Formula  Symmetry  System  Method  Remark  Result
carbon  No. 227  Si substituting for C at the interstitial-type Frank partial, Burgers vector 1/3⟨111⟩, line along ⟨110⟩, fault plane (111), core structure: 5/7 ring, with every atom fourfold, one defect per 10.1 Å of line  HSE06 on r²SCAN geometries  the same calculation in r2SCAN missed its lab check in Si  defect–dislocation binding energy for q = 0, positive for attraction 3.41 eV
ZnTe  F-43m  Cl on Te's site at the Zn core of the 30° Shockley partial, Burgers vector 1/6⟨112⟩, line along ⟨110⟩, glide plane (111), core structure: glide set, unreconstructed, one defect per 17.3 Å of line  dielectric-dependent r²SCAN hybrid on r²SCAN geometries  the same calculation in r2SCAN missed its lab check in Si; includes the potential of a charged line, which depends on the cell  binding energy to the dislocation (positive = attractive) for a mid-gap Fermi level, charge state -1 at the core and +1 in the bulk 0.39 eV
silicon carbide  No. 186  O in an interstitial site at the Si core of the sessile vacancy-type Frank partial, 4H polytype, b = 1/4[0001], u = ⟨11-20⟩, stacking-fault plane (0001), lowest-energy core model found, linear defect density 1 per 12.3 Å  HSE06 on r²SCAN geometries  the same calculation in r2SCAN missed its lab check in Si; the clean core has a lower form, which was corrected for  binding energy to the dislocation (positive = attractive) at a Fermi level 0.59 eV above the VBM 6.67 eV; binding energy to the dislocation (positive = attractive) at a Fermi level 2.27 eV above the VBM 5.58 eV
gallium antimonide  No. 216  H_i at the 30° Sb-core Shockley partial, Burgers vector 1/6⟨112⟩, line along ⟨110⟩, glide plane (111), core structure: glide set, with its core atoms paired along the line, one defect per 17.3 Å of line  DFT-r2SCAN  this method missed its lab check in Si; includes the potential of a charged line, which depends on the cell  binding energy to the dislocation (positive = attractive) at a Fermi level 0.09 eV above the VBM 0.71 eV; binding energy to the dislocation (positive = attractive) at a Fermi level 0.36 eV above the VBM 1.15 eV